{"formula": "MgZrAuIn", "sg": "F-43m", "xc": "r2SCAN", "remark": "doubtful: the average over energy may be far from the value at the Fermi level itself, and can even change the other way", "average DOS within approximately ±0.4 eV of the Fermi level [states/eV per atom]": 0.561}
{"formula": "rhombohedral Bi", "sg": "R-3m", "xc": "LDA", "remark": "doubtful", "average DOS within approximately ±0.4 eV of the Fermi level [states/eV per atom]": 0.190}
{"formula": "IrB₃", "sg": "P6₃/mmc", "case": "Al_{B} (6-fold site), 1/54 substitution", "xc": "HSE06", "average DOS within approximately ±0.4 eV of the Fermi level [states/eV per atom]": 0.311}
{"formula": "SrCaNi4Sn2", "sg": "P-6m2", "xc": "BEEF-vdW", "average DOS within approximately ±0.4 eV of the Fermi level [states/eV per atom]": 0.658}